Formula; Symmetry; Case; Method; Remark; Calculated band gap [eV]; lab value
HgSn3TeSe3; Amm2; on the lattice of PbSn3TeSe3; HSE06; -; 0.00; -
monoclinic Ag2GeSiTe4; C2; -; HSE06; doubtful: a label or description may not fit the structure that was computed; 0.73; -
trigonal PtTiSe4; P-3m1; in the TiPtS4 lattice; BEEF-vdW; -; 0.00; -
tetragonal MnAgSi; P4/nmm; -; PBEsol+DMFT; -; 0.00; -
monoclinic InAuGeSe2S2; C2; uniaxially strained by -0.8% along [100]; PBEsol0; -; 2.29; -
orthorhombic CuC2N3; Cmcm; [001], [100] shear strain component = +2.4%; r²SCAN+D3(BJ); -; 2.32; -
tetragonal RuBaPF; P4/nmm; -; HSE06; -; 0.00; -
tetragonal SnNi2La2SiAs2; P4mm; -1% (001) biaxial strain; HSE06; -; 0.00; -
orthorhombic Ti3HfBa6O14; Amm2; in the Ba6HfZr3O14 lattice; PBEsol; -; 1.72; -
triclinic C8H6N2O2S4; P-1; under an applied pressure of 1 GPa; PBEsol+D3(BJ); -; 1.09; -
Ga5AsSb4; I-4; on the lattice of In5AsSb4; PBEsol; -; 0.00; unstrained GaAs0.2Sb0.8 (alloy, F-43m): band gap = 0.68 eV (polycrystal, 300 K, optical)
orthorhombic PdK2Br3Cl; Amm2; -; DD-r²SCANH; -; 4.37; -